non-crystalline InGaZnO4, reaction Ga-O + CH3OH → Ga-OCH3 + H-O of one molecule with one Ga-O bond, at one 1.91 Å bond picked for a low transition state, with the attacked Ga bonded to 5 O, and the leaving O to 2 Ga and 1 In at angles of 104° and 105° to the bond, at the transition state by r2SCAN+rVV10 (remark: a learned potential made the glass; other bonds change too) -> Bader charge of the attacked Ga 1.95 e, Bader charge of the leaving O -1.31 e, Bader charge of the molecule's O -1.22 e, Bader charge of the transferred H 0.64 e